LaYGa2 (P4/mmm, No. 123) by HSE06 -> min. optical phonon freq. at Γ (imag. as negative) 79.99 cm^-1
wurtzite CdS (P63mc, No. 186), uniaxial strain ∥ [0001]: -2% by r2SCAN+D3(BJ)-ATM -> min. optical phonon freq. at Γ (imag. as negative) 40.67 cm^-1, average electronic part of the relative permittivity 5.391, long-wavelength index of refraction (isotropic average) 2.322; vs experiment: unstrained CdS (P63mc): electronic permittivity 5.26; unstrained CdS (greenockite, P63mc): refractive index 2.5
SnO (Pca21), at 4 GPa by LDA -> min. optical phonon freq. at Γ (imag. as negative) 56.97 cm^-1
Zn3Al (C2/m, No. 12), (010) plane strained biaxially by -1% by r2SCAN -> min. optical phonon freq. at Γ (imag. as negative) 85.17 cm^-1
CsRbLa2O4 (P-6m2, No. 187) by r2SCAN -> min. optical phonon freq. at Γ (imag. as negative) 35.26 cm^-1, average electronic part of the relative permittivity 3.698, long-wavelength index of refraction (isotropic average) 1.923, birefringence Δn (ne − no) -0.115
ZrTi3N2S2 (P3m1, No. 156) by PBEsol -> min. optical phonon freq. at Γ (imag. as negative) 130.6 cm^-1, phonon-limited in-plane resistivity ρab at room temperature 16.35 μΩ·cm, phonon-limited resistivity along the c axis at room temperature 32.51 μΩ·cm, EPC constant λ 0.406, electron mean free path λ (300 K) 6.278 nm
Al3N2P (P3m1, No. 156), [0001]–[11-20] shear strain: +1.5% by PBEsol -> min. optical phonon freq. at Γ (imag. as negative) 64.17 cm^-1
MgRuIrAl (F-43m) by HSE06 -> min. optical phonon freq. at Γ (imag. as negative) 138.6 cm^-1